Computed values

Pt₇ZnGe₂ (I4/mmm) by r²SCAN -> unscreened plasma frequency 3.80 eV, √⟨v_F²⟩ 4.23 ×10⁵ m/s, ρλ 16.5 ×10⁻¹⁶ Ω m², minimum plasma energy ħω_p 3.69 eV, plasma frequency along the direction where it is highest 3.85 eV, ρλ product along the best axis 16.3 ×10⁻¹⁶ Ω m²